Calculated properties

Formula & Space group & Case & Method & Remark & Result \\
\hline
Ta₄Mo₃Ir & Pmmm & neutral Mo vacancy (8-fold site), 32-atom cell, from the pure elements & HSE & doubtful: it includes the strain energy of another functional's geometry & defect formation energy 3.64 eV \\
InGaSSe & P2/m & substitutional Cd on the In site, 1 in 8 & WC & doubtful: it includes the strain energy of another functional's geometry & ΔE_sub 0.83 eV \\
K₃ZnF₆ & I4/m & substitutional Ba on the K site (8-fold site), 1 in 9 & HSEsol & - & electronic density of states near the Fermi level (within about 0.4 eV) 0.374 states/eV per atom \\
HgZn₃S₃Te & P3m1 & substitutional Se on the S site (next to 3 Hg and 1 Zn), 1 in 12 & HISS & - & theoretical largest gap near EF 1.134 eV; theoretical gap between the highest occupied and lowest unoccupied levels 1.134 eV \\
MnFe₂Ni₂ & R-3m & - & MEAM (force field) & - & G_VRH 59.44 GPa; Hill Young's modulus EH 159.1 GPa; second-order elastic constant C11 279.7 GPa; second-order elastic constant C12 107.2 GPa; second-order elastic constant C13 93.01 GPa; second-order elastic constant C33 329.1 GPa \\
TaN & I41md & neutral N vacancy, 36-atom cell & DD-RSH-CAM & - & net spin magnetic moment per cell 1 μB \\
VPd₂Au & R3m & - & r²SCAN & - & formation energy per atom -0.14 eV/atom \\
HfTiSe3Te & Pm & sheet, 1 layer & LDA & - & electronic density of states near the Fermi level (within about 0.2 eV) 0.270 states/eV per atom \\